Simulation summary

| Formula | Space group | System | Functional | Remark | Effective mass of electrons [mₑ] |
|---|---|---|---|---|---|
| Mg12S10TeSe | C2, monoclinic | - | DFT (PBEsol) | - | 0.26 |
| Na2Li2HfO4 | C2/m | - | vdW-DF2 | - | 0.57 |
| Sn4PtS10 | C2/m, monoclinic | free-standing 2D crystal, layer count 1 | DFT-LDA | - | 0.46 |
| 2H delafossite AgAlO2 | - | - | r2SCAN meta-GGA | - | 0.52 |
| GaAl2PSb2 | Cm | - | r2SCAN-L | - | 0.25 |
| ZrTeS4 | C2/m, monoclinic | - | GLLB-SC | doubtful | 0.31 |
| In4Te3S | Pm, monoclinic | - | r2SCAN meta-GGA | doubtful: it relaxed to a cell whose proportions differ from the given one's by over 8% | 0.32 |
| MgHgTe2 | P3m1 | - | DFT (PBEsol) | - | 0.04 |
| B2CS | I-42d, tetragonal | - | r2SCAN meta-GGA | - | 0.35 |
| NiCl2 | P63mc | sheet, 2 layers | r2SCAN+rVV10 | doubtful | 1.33 |
| YPSe4 | P-1, triclinic | - | rVV10 | - | 0.60 |
| HfSHBr | R3m | - | r2SCAN+D3(BJ) | - | 0.77 |
| SrCaAg2As2 | P-3m1, trigonal | - | HSE06 hybrid DFT | - | 0.04 |
| Mo2SSe2Te | Cm, monoclinic | - | HISS | doubtful | 0.53 |
| PdP2S6 | C2, monoclinic | free-standing 2D crystal, layer count 1 | DFT-LDA | - | 0.84 |
| Sn2GeCl8 | P2_1/c, monoclinic | - | r2SCAN meta-GGA | doubtful | 2.32 |
| ZrSnS4 | Imma | - | rSCAN | - | 0.26 |
| Ca3SiO4Br2 | P-1, triclinic | - | HSE06 hybrid DFT | - | 0.38 |
| KRb3Te2Br8I4 | Pm, monoclinic | - | r2SCAN meta-GGA | - | 0.51 |
| BaMgY2O5 | Immm, orthorhombic | - | TPSS | - | 0.70 |
| CdIn4P4Se | R3m, rhombohedral | - | mBEEF | - | 0.08 |
| BiSb3Te6 | Pm, monoclinic | free-standing 2D crystal, number of layers: 2 | DFT-LDA | - | 0.08 |
| Cs2CuAuI6 | I4/mmm, tetragonal | - | r2SCAN meta-GGA | - | 0.44 |
| CdI2-type CaI2 | P-3m1, trigonal | free-standing 2D crystal, number of layers: 2 | HSE06+D3 | - | 0.54 |